First-principles data

RPBE at r²SCAN's lattice run on c-BN, complex of a C-on-N substitution and a Mg-on-B substitution, C3v-symmetric defect, net charge 0 finished: mean C–B distance (defect C to 3 B neighbours) = 1.545 Å